DFT results

formula	space group	method	result
Rb3Cr4F12	R-3m	r2SCAN+U	calculated band gap 0.54 eV
tetragonal CsLiMn2Sb2	I4mm, No. 107	hybrid DFT (HSE06)	volume 29.9 Å³ per atom
monoclinic Rb5S2Cl	P21/c, No. 14	hybrid DFT (HSE06)	calculated least direct gap 2.86 eV
monoclinic CuFeVO5	C2/c, No. 15	r2SCAN+U	largest atomic moment 3.97 μB; magnetisation 0.00 T; lead of parallel spins over the best other order -71 meV per magnetic atom